Calculated properties

We ran r²SCAN on NbAu2 (#139) and found that its elastic shear modulus is 48 GPa and its Young's modulus of elasticity is 132 GPa.
When AsI3 (P-3) is calculated with r²SCAN+rVV10, the net spin moment is 0.00 μB per atom.
When the Pt2NiGa (111) surface (#123) (sites: 1) is calculated with RPA, on RPBE's structures, the E_ads(H) from the RPA is -0.47 eV.
We ran r²SCAN on Zr32WAl15C16 (P63/mmc) and found that its heat of formation is -0.70 eV atom⁻¹.
When the Y3Pd2 (221) surface (#127) is calculated with r²SCAN, the E_surf is 1.14 J m⁻².
When Ge6Si65Sb4 (R3) is calculated with HSE, the heat of formation is 0.04 eV atom⁻¹.
When Pt5AgP (#123) is calculated with r²SCAN, the bulk modulus B0 is 222 GPa.
When a V_{N}^× center in ScHf3N (#31) (μ_N at the N-rich limit) is calculated with r²SCAN, the defect formation energy is 4.16 eV.
When W3Re2C4 (#194) is calculated with r²SCAN, the net spin moment is 0.00 μB per atom.
When Gd4SiO4(AsO4)3 (#115) is calculated with r²SCAN, the volume is 13.4 Å3/atom.
We ran r²SCAN+rVV10 on Ag2CdGeTeSe3 (#8) and found that its mass density is 5.84 g/cm^3, its ΔE vs. competing phases is 40 meV atom⁻¹ and its cohesion energy is 3.08 eV atom⁻¹.
When MgAl2TiO6 (R3) is calculated with r²SCAN+U, the volume is 9.3 Å3/atom.